First-principles data

We ran optB86b-vdW on r²SCAN geometries on Na migration by the vacancy mechanism in TaC in Fm-3m (on Ta's site, paired with a vacancy of Ta) (remark: the same calculation in r2SCAN missed its lab check) and found that its extrinsic diffusion activation energy (fixed vacancy concentration) is 5.51 eV.
We ran r²SCAN on Be diffusion via vacancies in WSi2 (tungsten disilicide) in I4/mmm, no. 139 (occupying the Si lattice site, associated with a missing Si atom) (remark: this method missed its lab check; may not be converged with the cell's size) and found that its extrinsic diffusion activation energy (fixed vacancy concentration) is 1.14 eV.